RbTlTe3 (Cm, #8)
functional: r²SCAN+rVV10
formation energy: -0.54 eV/atom

LiNiAlSi (F-43m, #216)
functional: r²SCAN
density: 4.28 g/cm³
energy above competing phases: 107 meV/atom
cohesive energy: 3.99 eV/atom
states at Fermi level: 0.19 per eV per atom